compound, space group, method, remark, result
ZnPtSr, "Pnma, no. 62", SevenNet-l3i5 (machine-learned potential), -, "G_Hill 19.71 GPa; Young's modulus E in the Hill approximation 53.95 GPa; Poisson's ratio (Voigt–Reuss–Hill average) 0.368; speed of sound (longitudinal, polycrystalline) 3.311 km/s; transverse elastic wave velocity in the polycrystal 1.512 km/s; θD from the mean sound velocity 180.1 K"
ordered Zr₀.₅Ti₁.₅Mn, "P4/mmm, no. 123", PET-OMat-S (machine-learned potential), -, G_Hill 38.62 GPa; Young's modulus E in the Hill approximation 104.8 GPa; elastic stiffness constant C11 228.6 GPa; elastic stiffness constant C12 87.32 GPa; elastic stiffness constant C13 77.58 GPa; elastic stiffness constant C33 171.0 GPa
Sn2As2Te5, P-3m1, rVV10, -, G_Hill 25.10 GPa; Young's modulus E in the Hill approximation 62.38 GPa; elastic stiffness constant C11 80.16 GPa; elastic stiffness constant C12 20.53 GPa
BiNbTi₂Zr₄, "Amm2, no. 38", PET-OMat-S (machine-learned potential), -, "G_Hill 17.45 GPa; Young's modulus E in the Hill approximation 49.28 GPa; highest phonon frequency at q = 0 for the cell used in the calculation 214.7 cm-1; mixing enthalpy with respect to Amm2 Ti₆NbBi and Amm2 Zr₆NbBi 13.38 meV atom⁻¹; Poisson's ratio (Voigt–Reuss–Hill average) 0.412; speed of sound (longitudinal, polycrystalline) 3.970 km/s"
Ba2AuP, I4/mmm, PBEsol, -, G_Hill 25.14 GPa; Young's modulus E in the Hill approximation 63.33 GPa; elastic stiffness constant C11 76.18 GPa; elastic stiffness constant C12 31.58 GPa; elastic stiffness constant C13 23.84 GPa; elastic stiffness constant C33 84.07 GPa
Ni₅Pt₆Mo, "Immm, no. 71", PET-OMat-S (machine-learned potential), -, "G_Hill 89.49 GPa; Young's modulus E in the Hill approximation 236.6 GPa; Poisson's ratio (Voigt–Reuss–Hill average) 0.322; speed of sound (longitudinal, polycrystalline) 4.639 km/s; transverse elastic wave velocity in the polycrystal 2.378 km/s; θD from the mean sound velocity 331.9 K"
Co₂Ag₂TeO₆, "C2/m, no. 12", MACE-MPA-0 (machine-learned potential), -, "G_Hill 21.89 GPa; Young's modulus E in the Hill approximation 59.25 GPa; highest phonon frequency at q = 0 for the cell used in the calculation 603.5 cm-1; Poisson's ratio (Voigt–Reuss–Hill average) 0.353; speed of sound (longitudinal, polycrystalline) 4.129 km/s; transverse elastic wave velocity in the polycrystal 1.968 km/s"
Co₈W, "I4/mmm, no. 139", MACE-MPA-0 (machine-learned potential), -, G_Hill 115.6 GPa; Young's modulus E in the Hill approximation 294.9 GPa; elastic stiffness constant C11 397.7 GPa; elastic stiffness constant C12 89.69 GPa; elastic stiffness constant C13 169.5 GPa; elastic stiffness constant C33 320.8 GPa
Ta4CN, C2/m, MACE-MPA-0 (machine-learned potential), -, "G_Hill 101.5 GPa; Young's modulus E in the Hill approximation 271.3 GPa; Poisson's ratio (Voigt–Reuss–Hill average) 0.337; speed of sound (longitudinal, polycrystalline) 5.192 km/s; transverse elastic wave velocity in the polycrystal 2.576 km/s; θD from the mean sound velocity 360.9 K"
CoRuHfSc, "P4mm, no. 99", MACE-MPA-0 (machine-learned potential), -, G_Hill 72.27 GPa; Young's modulus E in the Hill approximation 185.8 GPa; elastic stiffness constant C11 289.8 GPa; elastic stiffness constant C12 81.07 GPa; elastic stiffness constant C13 76.25 GPa; elastic stiffness constant C33 255.0 GPa
ordered Hf₃.₅Ti₀.₅Ru, "P1, no. 1", PET-MAD-S 1.6 (machine-learned potential), -, "G_Hill 54.37 GPa; Young's modulus E in the Hill approximation 140.5 GPa; highest phonon frequency at q = 0 for the cell used in the calculation 214.7 cm-1; mixing enthalpy with respect to I4/m Ti₄Ru and I4/m Hf₄Ru 9.878 meV atom⁻¹; Poisson's ratio (Voigt–Reuss–Hill average) 0.292; speed of sound (longitudinal, polycrystalline) 3.813 km/s"
NiPt₅, "Pm, no. 6", EAM (force field), -, "G_Hill 59.39 GPa; Young's modulus E in the Hill approximation 164.9 GPa; Poisson's ratio (Voigt–Reuss–Hill average) 0.388; speed of sound (longitudinal, polycrystalline) 4.044 km/s; transverse elastic wave velocity in the polycrystal 1.730 km/s; θD from the mean sound velocity 239.1 K"
LiCu2TaS4, P-42m, PBEsol, -, G_Hill 14.81 GPa; Young's modulus E in the Hill approximation 37.51 GPa; elastic stiffness constant C11 92.74 GPa; elastic stiffness constant C12 12.82 GPa; elastic stiffness constant C13 3.95 GPa; elastic stiffness constant C33 38.12 GPa
Sr2MgRhO6, I4/m, PBEsol, not the ground state; doubtful, G_Hill 26.14 GPa; Young's modulus E in the Hill approximation 73.58 GPa; elastic stiffness constant C11 223.1 GPa; elastic stiffness constant C12 81.46 GPa; elastic stiffness constant C13 92.47 GPa; elastic stiffness constant C33 214.2 GPa
Ag₅CuLa₂Sr, "Amm2, no. 38", PET-OMAD-S (machine-learned potential), doubtful: it relaxed to a cell whose proportions differ from the given one's by over 8%, "G_Hill 18.12 GPa; Young's modulus E in the Hill approximation 48.67 GPa; highest phonon frequency at q = 0 for the cell used in the calculation 149.5 cm-1; mixing enthalpy with respect to P6/mmm SrLa₂Cu₆ and P6/mmm SrLa₂Ag₆ 6.630 meV atom⁻¹; Poisson's ratio (Voigt–Reuss–Hill average) 0.343; speed of sound (longitudinal, polycrystalline) 3.138 km/s"
Ni₆MnTa, "P4/mmm, no. 123", MACE-MPA-0 (machine-learned potential), -, G_Hill 97.23 GPa; Young's modulus E in the Hill approximation 253.8 GPa; elastic stiffness constant C11 371.9 GPa; elastic stiffness constant C12 108.3 GPa; elastic stiffness constant C13 173.7 GPa; elastic stiffness constant C33 298.8 GPa
Al₂Ga₄P₃As₃, "P-4m2, no. 115", GFN1-xTB (tight binding), -, G_Hill 32.55 GPa; Young's modulus E in the Hill approximation 82.33 GPa; elastic stiffness constant C11 109.4 GPa; elastic stiffness constant C12 25.32 GPa; elastic stiffness constant C13 42.29 GPa; elastic stiffness constant C33 86.77 GPa
AgNCS, "P2₁/m, no. 11", r2SCAN+D3(BJ), -, G_Hill 4.58 GPa; Young's modulus E in the Hill approximation 13.19 GPa; Poisson's ratio (Voigt–Reuss–Hill average) 0.440
ordered In₀.₅Al₀.₅P₀.₂₅Sb₀.₅As₀.₂₅, "Cmm2, no. 35", MACE-MPA-0 (machine-learned potential), -, G_Hill 24.24 GPa; Young's modulus E in the Hill approximation 63.52 GPa; highest phonon frequency at q = 0 for the cell used in the calculation 356.4 cm-1; mixing enthalpy with respect to Cmm2 In₂Al₂PAs₃ and Cmm2 In₂Al₂PSb₃ 15.81 meV atom⁻¹; Poisson's ratio (Voigt–Reuss–Hill average) 0.310; calculated Vickers hardness (empirical relation) 3.660 GPa
CuScBaTe₃, "Cmcm, no. 63", MACE-MPA-0 (machine-learned potential), -, "G_Hill 19.49 GPa; Young's modulus E in the Hill approximation 50.03 GPa; Poisson's ratio (Voigt–Reuss–Hill average) 0.283; speed of sound (longitudinal, polycrystalline) 3.323 km/s; transverse elastic wave velocity in the polycrystal 1.827 km/s; θD from the mean sound velocity 195.6 K"
BeCu2SiTe4, I-42m, PBEsol, -, G_Hill 29.91 GPa; Young's modulus E in the Hill approximation 77.24 GPa; elastic stiffness constant C11 86.97 GPa; elastic stiffness constant C12 47.95 GPa; elastic stiffness constant C13 48.69 GPa
Cd₄Mg₂SeS₄Te, "Cm, no. 8", PET-OMAD-S (machine-learned potential), -, "G_Hill 15.03 GPa; Young's modulus E in the Hill approximation 41.16 GPa; highest phonon frequency at q = 0 for the cell used in the calculation 350.7 cm-1; mixing enthalpy with respect to Cm Mg₂Cd₄Se₅Te and Cm Mg₂Cd₄S₅Te 0.893 meV atom⁻¹; Poisson's ratio (Voigt–Reuss–Hill average) 0.369; speed of sound (longitudinal, polycrystalline) 4.044 km/s"
VAs₄, "C2/c, no. 15", SevenNet-0 (machine-learned potential), -, "G_Hill 20.45 GPa; Young's modulus E in the Hill approximation 56.11 GPa; highest phonon frequency at q = 0 for the cell used in the calculation 263.9 cm-1; Poisson's ratio (Voigt–Reuss–Hill average) 0.372; speed of sound (longitudinal, polycrystalline) 4.104 km/s; transverse elastic wave velocity in the polycrystal 1.852 km/s"
In₂NiPt₃La₂, "P3m1, no. 156", PET-OMat-S (machine-learned potential), -, G_Hill 28.53 GPa; Young's modulus E in the Hill approximation 77.12 GPa; elastic stiffness constant C11 143.1 GPa; elastic stiffness constant C12 90.24 GPa; elastic stiffness constant C13 60.97 GPa; elastic stiffness constant C33 97.70 GPa
ordered Cs₀.₂₅Rb₀.₂₅Li₀.₅Br, "Imm2, no. 44", PBEsol, -, "G_Hill 7.15 GPa; Young's modulus E in the Hill approximation 18.73 GPa; highest phonon frequency at q = 0 for the cell used in the calculation 369.2 cm-1; mixing enthalpy with respect to Immm RbLiBr₂ and Immm CsLiBr₂ 2.515 meV atom⁻¹; speed of sound (longitudinal, polycrystalline) 2.686 km/s"
Al₂SeSCl₂, "Pm, no. 6", PET-MAD-S 1.6+D3(BJ) (machine-learned potential), -, G_Hill 15.17 GPa; Young's modulus E in the Hill approximation 38.59 GPa; mixing enthalpy with respect to P3m1 AlSCl and P3m1 AlSeCl 4.363 meV atom⁻¹; Poisson's ratio (Voigt–Reuss–Hill average) 0.272
GaSi₃C₃N, "Pm, no. 6", r2SCAN, -, "G_Hill 176.6 GPa; Young's modulus E in the Hill approximation 418.3 GPa; Poisson's ratio (Voigt–Reuss–Hill average) 0.184; calculated Vickers hardness (empirical relation) 26.66 GPa; speed of sound (longitudinal, polycrystalline) 10.64 km/s; transverse elastic wave velocity in the polycrystal 6.622 km/s"
Mn₆MoCr₃V₂, "I4mm, no. 107", SevenNet-l3i5 (machine-learned potential), -, "G_Hill 79.86 GPa; Young's modulus E in the Hill approximation 219.0 GPa; highest phonon frequency at q = 0 for the cell used in the calculation 323.4 cm-1; mixing enthalpy with respect to P4/mmm VCr₂Mn₃ and P4/mmm VMo₂Mn₃ -40.98 meV atom⁻¹; Poisson's ratio (Voigt–Reuss–Hill average) 0.371; speed of sound (longitudinal, polycrystalline) 7.008 km/s"
ordered Ba₀.₅Sr₀.₅TiO₃, "R3m, no. 160", r2SCAN, doubtful: two programs disagree under PBEsol, "G_Hill 60.43 GPa; Young's modulus E in the Hill approximation 157.0 GPa; Poisson's ratio (Voigt–Reuss–Hill average) 0.299; speed of sound (longitudinal, polycrystalline) 6.171 km/s; transverse elastic wave velocity in the polycrystal 3.302 km/s; θD from the mean sound velocity 473.3 K"
AlFe₂Zr, "Immm, no. 71", MACE-MPA-0 (machine-learned potential), -, G_Hill 80.74 GPa; Young's modulus E in the Hill approximation 201.4 GPa; elastic stiffness constant C11 227.8 GPa; elastic stiffness constant C12 85.10 GPa; elastic stiffness constant C44 87.69 GPa; Poisson's ratio (Voigt–Reuss–Hill average) 0.247
InCuMgTe₃, "Cm, no. 8", PET-OMat-S (machine-learned potential), -, "G_Hill 15.77 GPa; Young's modulus E in the Hill approximation 41.72 GPa; Poisson's ratio (Voigt–Reuss–Hill average) 0.323; speed of sound (longitudinal, polycrystalline) 3.463 km/s; transverse elastic wave velocity in the polycrystal 1.772 km/s; θD from the mean sound velocity 185.7 K"
Ta2Pd18InGa3, I4/mmm, MACE-MPA-0 (machine-learned potential), -, G_Hill 67.04 GPa; Young's modulus E in the Hill approximation 177.6 GPa; elastic stiffness constant C11 278.0 GPa; elastic stiffness constant C12 95.47 GPa; elastic stiffness constant C13 135.6 GPa; elastic stiffness constant C33 232.4 GPa